First-principles data

titanium(III) oxide (space group Immm, #71) by r2SCAN+U => net magnetization 0.0 μB/atom
B4PoO8 (space group C2/c, #15) by r2SCAN with spin–orbit coupling => spin splitting of the valence band 0.00 meV, k-linear spin-splitting coefficient of the valence band 0.00 eV Å, CB spin splitting 0.00 meV, conduction-band spin-splitting coefficient α 0.00 eV Å
TlTmS2 (space group R-3m, #166) by r2SCAN+rVV10 => conduction-band effective mass parallel to the ab plane 1.0 m0, effective electron mass in the c direction 0.66 m0
GdThTe4 (space group Imm2) by r2SCAN+rVV10 => mean Gd Bader volume 18.6 Å^3, mean Th Bader volume 23.1 Å^3, mean Te Bader volume 37.0 Å^3
CaPtAl5 (space group P4/mmm, #123) by DFT-r2SCAN => average volume per atom 18 Å3/atom
PaFeAsN (space group P4/nmm, #129) by DFT-r2SCAN => Pa 6d projected DOS at the Fermi level (states/eV per Pa atom) 0.11, Pa 5f projected DOS at the Fermi level (states/eV per Pa atom) 0.36, Fe 3d projected DOS at the Fermi level (states/eV per Fe atom) 0.28, As 4s projected DOS at the Fermi level (states/eV per As atom) 0.001, As 4p projected DOS at the Fermi level (states/eV per As atom) 0.034, N 2p projected DOS at the Fermi level (states/eV per N atom) 0.009
ordered Rb0.5Na0.5O2 (space group P-1, #2) by DFT-r2SCAN => net magnetization 0.3 μB/atom
LiBiNiF6 (space group P4_2nm, #102) by r2SCAN+U => conduction-band effective mass parallel to the ab plane 33 m0, effective electron mass in the c direction 4.4 m0
Ti3Mo13 (space group Amm2, #38) by DFT-r2SCAN => stiffness coefficient c44 137 GPa, stiffness coefficient c55 87.7 GPa, stiffness coefficient c66 82.2 GPa
CaFeF5 (space group P2_1/c, #14) by DFT-HSE06 => largest unsigned sphere-projected magnetic moment among iron sites 4.07 Bohr magnetons, largest unsigned sphere-projected magnetic moment among fluorine sites 0.12 Bohr magnetons
CsMnPO4 (space group Pna2_1, #33) by r2SCAN+U shifted to the HSE06 gap => zero-frequency electronic refractive index 1.61, optical permittivity ε_opt 2.59, index of refraction at 589 nm 1.62, long-wavelength birefringence 0.000, birefringence at 589 nm 0.001, Abbe coefficient 59
CaPtBi (space group Pnma, #62) by DFT-r2SCAN => ρλ product along the least favorable axis 36.2 ×10⁻¹⁶ Ω m²